At the PET-OMat-S (machine-learned potential) level, a neutral Te interstitial in W3MoSe7Te (P3m1) (36-atom cell, from the pure elements) (remark: doubtful: it includes the strain energy of another functional's geometry) shows a formation energy of 3.16 eV.
According to LDA, a neutral vacancy on the C sublattice (site 5 of 5) in GeC (R3m) (in the germanium-rich limit, using a cell of 30 atoms) (remark: doubtful: it includes the strain energy of another functional's geometry) has a formation energy of 3.56 eV.
At the LDA level, a neutral vacancy on the In sublattice in BaIn4Si3 (P4/mmm) (32-site supercell, all Δμ = 0 relative to the elemental phases) (remark: doubtful: it includes the strain energy of another functional's geometry) shows a formation energy of 0.65 eV.
According to MACE-MPA-0 (machine-learned potential), a neutral vacancy on the Zr sublattice in HfZrO4 (P-4m2) (24-site supercell, all Δμ = 0 relative to the elemental phases) has a formation energy of 15.64 eV.
At the LDA level, a neutral vacancy on the O sublattice (next to 1 Ge) in Ba3GeO5 (I4/mcm) (36-site supercell, all Δμ = 0 relative to the elemental phases) shows a formation energy of 4.22 eV.
At the r²SCAN level, a neutral B interstitial in HfNbCN (R3m) (28-atom cell, from the pure elements) shows a formation energy of 3.78 eV.
According to PBE, a neutral Al vacancy in Ag3Cu3AlSn (Pm) (32-atom cell, from the pure elements) has a formation energy of 1.57 eV.
According to PET-OMat-S+D3(BJ) (machine-learned potential), a neutral Al-on-Sc antisite in Sc3AlN4 (P-43m) (32-atom cell, from the pure elements) has a formation energy of 0.75 eV.